dissociation of adsorbed CH2CHCCH2 into adsorbed CH2CCHCH and H on Ru(10-15) | optB88-vdW//rev-vdW-DF2 (remark: the same calculation in rev-vdW-DF2 missed its lab check) | forward barrier E_a,fwd, referenced to the adsorbed reactant 0.39 eV
RuCl2(CO)3(ads) → RuCl2(CO)2(ads) + CO(ads) on RuAl(100) with Al termination | optB88-vdW//rev-vdW-DF2 (remark: the same calculation in rev-vdW-DF2 missed its lab check; it probably has a faster way to split) | forward barrier E_a,fwd, referenced to the adsorbed reactant 0.82 eV | transition-state energy relative to the gas-phase reactant -3.79 eV
reaction Cu(C2H4)* → Cu* + C2H4* on Al-terminated θ-CuAl2(001) | r²SCAN+rVV10//rev-vdW-DF2 (remark: the same calculation in rev-vdW-DF2 missed its lab check) | forward barrier E_a,fwd, referenced to the adsorbed reactant 0.16 eV
surface reaction Ti(NH)Cl2_ads → TiCl2_ads + NH_ads at the N/Ti-terminated (100) surface of TiN | RPBE//rev-vdW-DF2 (remark: the barrier may be too low, as DFT didn't follow the whole path) | forward barrier E_a,fwd, referenced to the adsorbed reactant 2.64 eV
dissociation of adsorbed CH3NC(CH3)NCH2 into adsorbed CH3NC(CH3)NCH and H on Ir(111) | rev-vdW-DF2 (remark: this method missed its lab check) | forward barrier E_a,fwd, referenced to the adsorbed reactant 0.79 eV | transition-state energy relative to the gas-phase reactant -2.53 eV
breakdown of SiCl2CH3 already adsorbed on cobalt (0001) into CH3* and SiCl2* | rev-vdW-DF2 (remark: this method missed its lab check) | forward barrier E_a,fwd, referenced to the adsorbed reactant 0.80 eV
the reaction Ti(CH3)I3* → TiI3* + CH3* on Al-terminated γ-TiAl(110) | RPBE//rev-vdW-DF2 (remark: may include the slab's own magnetism) | forward barrier E_a,fwd, referenced to the adsorbed reactant 0.44 eV
dissociation of adsorbed CHCCCH into adsorbed CHCCC and H on Mo(321) | optB88-vdW//rev-vdW-DF2 (remark: the same calculation in rev-vdW-DF2 missed its lab check) | forward barrier E_a,fwd, referenced to the adsorbed reactant 0.77 eV | transition-state energy relative to the gas-phase reactant -4.61 eV
the reaction Si2* → 2 Si* on Ru/Si-terminated CsCl-type RuSi(110) | optB88-vdW//rev-vdW-DF2 (remark: the same calculation in rev-vdW-DF2 missed its lab check) | forward barrier E_a,fwd, referenced to the adsorbed reactant 0.74 eV
the reaction Hacac* → acac* + H* on Rh(211), Hacac: acetylacetone (enol), acac: acetylacetonate | optB88-vdW//rev-vdW-DF2 (remark: the same calculation in rev-vdW-DF2 missed its lab check) | forward barrier E_a,fwd, referenced to the adsorbed reactant 0.75 eV | transition-state energy relative to the gas-phase reactant -1.28 eV
reaction MoH2(Cp)* → MoH(Cp)* + H* on Si-terminated tetragonal MoSi2(112) | rev-vdW-DF2 (remark: this method missed its lab check) | forward barrier E_a,fwd, referenced to the adsorbed reactant 0.02 eV
splitting of surface-bound Ta(NH)Br3 into surface-bound TaBr3 and NH on the nitrogen-terminated (10-11) face of the epsilon phase of TaN | r²SCAN+rVV10//rev-vdW-DF2 (remark: the same calculation in rev-vdW-DF2 missed its lab check; the saddle has no imaginary mode on a rigid slab; the barrier may be too low, as DFT didn't follow the whole path) | forward barrier E_a,fwd, referenced to the adsorbed reactant 0.59 eV
IrAl(110), Al/Ir-terminated: CH* → C* + H* | optB88-vdW//rev-vdW-DF2 (remark: the same calculation in rev-vdW-DF2 missed its lab check; the surface itself rearranges) | forward barrier E_a,fwd, referenced to the adsorbed reactant 1.23 eV
the reaction CH2NH2* → CH2NH* + H* on Ni/Si-terminated NiSi(111) | rev-vdW-DF2 (remark: this method missed its lab check) | forward barrier E_a,fwd, referenced to the adsorbed reactant 0.68 eV